1. B in an interstitial position at the (211) twin GB of C11b MoSi$_2$, most stable site, solute coverage of 1 atom per 0.85 nm²: DFT (r2SCAN) r$_{min}$(B–Si) measured from the solute 1.90 Å, r$_{min}$(B–Mo) measured from the solute 2.10 Å, net atomic charge of the B solute (Bader) -1.15 e, B solute Voronoi volume 10.8 Å3
2. interstitial B at the coincidence interface of tetragonal WSi$_2$(110) with Ti-terminated TiN(111), most stable site, solute coverage 1 atom per 0.71 nm², 4:9 coincidence cell, 0.2° rotation, TiN strained 1.2% and 0.4%: DFT (r2SCAN) (remark: an idealized interface, with no sites tried inside the TiN) r$_{min}$(B–Si) measured from the solute 1.89 Å, r$_{min}$(B–Ti) measured from the solute 2.13 Å, r$_{min}$(B–W) measured from the solute 2.45 Å, net atomic charge of the B solute (Bader) -2.31 e, Hirshfeld magnetic moment of the boron solute 0.00 Bohr magnetons, B solute Voronoi volume 9.7 Å3
3. B interstitial at the (110) twin boundary in MnP-type NiSi, most stable site, solute coverage of 1 atom per 0.68 nm²: DFT (r2SCAN) r$_{min}$(B–Si) measured from the solute 1.95 Å, r$_{min}$(B–Ni) measured from the solute 1.98 Å, net atomic charge of the B solute (Bader) -1.45 e, B solute Voronoi volume 8.6 Å3